DFT results

We ran scalar-relativistic r²SCAN on an isolated pair of neutral Be and Ge atoms (lowest electronic state found, the interaction energy over the bare nuclei's repulsion) (remark: not checked against measurements) and found that its screening function (0.35 Å apart) is 0.140, its screening function (0.4 Å apart) is 0.116, its screening function (0.45 Å apart) is 0.0972, its screening function (0.5 Å apart) is 0.0805, its screening function (0.6 Å apart) is 0.0546 and its screening function (0.7 Å apart) is 0.0376. When the reaction Ru(tmm)(CO)3 → Ru(tmm)(CO)2* + CO* (Ru(tmm)(CO)3 = tricarbonyl(trimethylenemethane)ruthenium) at a full inhibitor layer of pentanenitrile (bound by BuCN → C5H8N* + ½ H2; 2.5 per nm²), less one molecule per cell, on bare Ru(0001) (1.57 nm² cell) is calculated with r²SCAN+rVV10 (remark: not checked against measurements; the inhibitors move aside, over an unknown barrier), the reaction energy (from the separated reactants to the adsorbed products) is -3.37 eV.